According to r²SCAN, trigonal SrGeTeO6 (P312) has a rms displacement at 298 K (Sr, c) of 0.073 Å, a rms displacement at 298 K (Sr, perpendicular to c) of 0.091 Å, a rms displacement at 298 K (Ge, c) of 0.079 Å, a rms displacement at 298 K (Ge, perpendicular to c) of 0.061 Å, a rms displacement at 298 K (Te, c) of 0.073 Å and a rms displacement at 298 K (Te, perpendicular to c) of 0.057 Å.
At the r²SCAN level, hexagonal MnNiAs (P-62m) shows a rms displacement at 298 K (Mn, c) of 0.089 Å, a rms displacement at 298 K (Mn, perpendicular to c) of 0.091 Å, a rms displacement at 298 K (Ni, c) of 0.107 Å, a rms displacement at 298 K (Ni, perpendicular to c) of 0.083 Å, a rms displacement at 298 K (As, c) of 0.078 Å and a rms displacement at 298 K (As, perpendicular to c) of 0.079 Å.